DFT-HSE06 predicts that H_i at the Si$_3$N$_4$/Al$_{0.25}$Ga$_{0.75}$N interface for both polarities of Al$_{0.25}$Ga$_{0.75}$N (3.6 Å into the Al0.25Ga0.75N from interface 1, the metal face, (0001), of Al0.25Ga0.75N against Si3N4, bonded to 1 N at charge +1, bonded to 1 Al + 2 Ga at charge -1) (remark: one site in one model; a metastable level; the H stays a proton, with its electrons on the stack's own atoms; its depth differs with its charge; this method missed its lab check) has a Fermi level position above the Al$_{0.25}$Ga$_{0.75}$N VBM where the stable charge state changes between 0 and -1 of 2.47 eV, an E$_{CBM}$(Al$_{0.25}$Ga$_{0.75}$N) − ε(0/-1) of 1.25 eV, a 0/-1 trap level above the valence band edge of amorphous Si$_3$N$_4$ of 1.68 eV and an E$_{CBM}$(a-Si$_3$N$_4$) − ε(0/-1) of 2.77 eV. DFT-r2SCAN predicts that interstitial H near the interface of SiO2 on the polar faces of Al0.25Ga0.75N (4.8 Å into the Al0.25Ga0.75N from interface 2, the N face, (000-1), of Al0.25Ga0.75N against SiO2, bonded to 1 N at charge +1, bonded to 2 Al + 1 Ga at charge -1) (remark: one site in one model; a metastable level in HSE06; the same calculation in HSE06 missed its lab check) has a Fermi level position above the Al$_{0.25}$Ga$_{0.75}$N VBM where the stable charge state changes between 0 and -1 of 1.38 eV.